Calculated properties

At the PBEsol on r2SCAN geometries level, rhodium in place of an ruthenium atom in amorphous Ru72B28 (avg. over sites) (remark: the same calculation in r2SCAN missed its lab check; a learned potential made the glass; sites were chosen for an easy hop of the host's atom) shows an activation energy of the vacancy hop relative to that of Ru itself (difference in barriers minus vacancy binding) of -0.29 eV.